Calculated properties

We ran r²SCAN+rVV10 on indium monosulfide (100) [Pnnm] on top of gadolinium scandate (100) [Pnma] and found that its work of separation is 0.64 J/m2, its shortest interfacial contact distance is 2.12 Å and its dipole-induced potential shift at the interface is 1.15 eV.